r²SCAN gives an O atom (neighbours Ga at 1.92 Å (which has 4 O), Zn at 2.13 Å (4 O), Zn at 2.13 Å (4 O), In at 2.28 Å (4 O); 4.52 Å from the defect) at an O vacancy (charge +1; the missing O was bonded to 2 In, 1 Ga and 1 Zn; nearest metals Ga at 2.2 Å, Zn at 2.2 Å, In at 2.4 Å, In at 2.7 Å and In at 3.2 Å) in amorphous oxide with a metal composition of In:Ga:Zn = 2:1:1 (remark: a learned potential made the glass; this form is never the stable one in HSE06) an integrated s spin density within the atom's PAW sphere of 0.007 electrons and a p spin population ρ<sub>p</sub> inside the atom's PAW sphere of 0.043 electrons.
LAK on r2SCAN geometries gives a Zn atom (neighbours O at 1.94, 1.97 and 2.10 Å; nearest metal Ga at 2.76 Å; 4.22 Å from the defect) at an O vacancy holding one H (charge 0; as H on metal; the missing O was bonded to 3 In; nearest metals In at 2.2 Å, In at 2.3 Å, In at 2.4 Å, Zn at 3.2 Å and In at 3.7 Å) in amorphous InGaZnO<sub>4</sub> with a low mass density of 4.75 g cm⁻³ (remark: a learned potential made the glass; it may ionize in a larger cell; this form is never the stable one in HSE06) an integrated s spin density within the atom's PAW sphere of 0.114 electrons, a p spin population ρ<sub>p</sub> inside the atom's PAW sphere of 0.075 electrons and a n<sub>d</sub>↑ − n<sub>d</sub>↓ in the atom's PAW sphere of -0.010 electrons.
LAK on r2SCAN geometries predicts that an O atom (neighbours Ga at 1.89 Å (which has 5 O), Ga at 1.90 Å (3 O), Zn at 1.95 Å (4 O); 2.78 Å from the defect) at an O vacancy (charge +1; the missing O was bonded to 1 Ga and 2 Zn; nearest metals Ga at 1.6 Å, Zn at 1.9 Å, Zn at 2.1 Å, Ga at 2.9 Å and Zn at 3.4 Å) in amorphous GaZnO_x (Ga/Zn = 1/2) (remark: a learned potential made the glass; this form is never the stable one in HSE06) has an integrated s spin density within the atom's PAW sphere of 0.007 electrons and a p spin population ρ<sub>p</sub> inside the atom's PAW sphere of 0.051 electrons.
HSE06 on r2SCAN geometries predicts that an In atom (neighbours O at 2.13, 2.14, 2.19 and 2.22 Å; nearest metal Zn at 3.23 Å; 2.28 Å from the defect) with the most spin in its sphere at an O vacancy holding one H (charge 0; as H on metal; the missing O was bonded to 3 In and 1 Zn; nearest metals Zn at 2.3 Å, In at 2.3 Å, In at 2.3 Å, In at 2.6 Å and In at 3.0 Å) in amorphous In-Ga-Zn oxide (In:Ga:Zn = 1:3:6) (remark: a learned potential made the glass; it may ionize in a larger cell; this form is never the stable one in HSE06) has an integrated s spin density within the atom's PAW sphere of 0.186 electrons, a p spin population ρ<sub>p</sub> inside the atom's PAW sphere of 0.031 electrons and a n<sub>d</sub>↑ − n<sub>d</sub>↓ in the atom's PAW sphere of 0.005 electrons.